First-principles data

| crystal | space group | system | method | remark | result | measured |
|---|---|---|---|---|---|---|
| intermetallic ZrPtNiZn | I4̄m2, tetragonal | - | HSE | - | formation energy -0.7 eV/atom | - |
| copper chromium selenide (CuCrSe₂) | R3m, rhombohedral | under 5 GPa pressure | HSE | - | largest spin moment on one atom 3.076 μB | - |
| LuTiNO₂ | I2₁2₁2₁, orthorhombic | - | HISS | - | mean electron effective mass 0.70 m_e | - |
| palladium tin selenide (PdSnSe₄) | C2/m, monoclinic | - | rVV10 | - | volume 24 Å³/atom | - |
| strontium gallium phosphide (SrGa₂P₂) | R3̄m, rhombohedral | - | GGA-PBEsol | doubtful: it relaxed to a cell whose proportions differ from the given one's by over 8% | volume 22 Å³/atom | - |
| silver indium gallium telluride (Ag₃InGa₂Te₆) | C2, monoclinic | - | r2SCAN+D3(BJ)-ATM | - | energy of mixing from AgGaTe2 and AgInTe2 in the P-4m2 structure -1.497 meV/atom | - |
| AgCu2SbTe4 | I-42m | - | HSE | doubtful | calculated band gap 0.4 eV | - |
| BiSbGeO₅ | Cm, monoclinic | - | GGA-PBEsol | - | lowest optical phonon at the zone centre (negative if imaginary) 47.28 cm⁻¹; mean electronic relative permittivity 5.324; long-wavelength refractive index (mean over directions) 2.308 | - |
| GaAl₂As₂Sb | Imm2, orthorhombic | - | r2SCAN+D4 | - | mean electron effective mass 0.35 m_e | - |
| Mg₂SnGeN₄ | I4̄, tetragonal | - | HSE | - | volume 13 Å³/atom | - |
| Li4AuNI2 | Immm | - | r²SCAN | - | lowest optical phonon at the zone centre (negative if imaginary) -138.4 cm⁻¹ | - |
| lanthanum tantalum oxide (La₃TaO₇) | Cmcm, orthorhombic | with the lattice vectors of Y₃TaO₇ | r²SCAN | - | mean distance to the nearest neighbour 2.093 Å; mean distance from the La site to its first shell of neighbours 2.376 Å | - |
| GaAsSiS | P3m1, trigonal | - | GW (G0W0 from HSE06) | - | calculated band gap 2.0 eV | - |
| Ga7AlS8 | P3m1 | -1% uniaxial strain along [11-20] | DFT-LDA | - | calculated band gap 1.3 eV | - |
| CaNiGeH | P4/nmm, tetragonal | - | BEEF-vdW | - | formation energy -0.5 eV/atom | - |
| white tin (Sn) | - | - | r²SCAN | without LO-TO splitting | highest zone-center phonon frequency 126 cm-1 | highest zone-centre phonon = 132.5 cm⁻¹ (β-Sn, Γ5 mode, neutron scattering) |